Simulation summary

At the r2SCAN+rVV10 level, the reaction Al(OiPr)2* + F* → Al vacancy + AlF(OiPr)2(g) at a top Al atom (originally bonded to 5 F) on α-AlF₃(01-12) at its fivefold-coordinated site (1.92 nm² surface cell) (remark: not checked against measurements; a state may be metastable) shows a desorption energy of the etch product of 5.72 eV. At the HSE06-D3(BJ)//r2SCAN+rVV10 level, the reaction Hf(NH3)2* + 4 F* → Hf vacancy + HfF4(NH3)2(g) at a top Hf atom (originally bonded to 6 F; already out on the surface, 6.3 Å from its lattice site) on fluorinated m-HfO₂(-111), F areal density 18.3 × 10¹⁴ cm⁻² (rebuilt surface, 1.31 nm² simulation cell) (remark: not checked against measurements; the surface has many rebuilt forms, and lower ones may exist; the surface is metastable, as it has a lower form) shows a desorption energy of the etch product of 3.52 eV.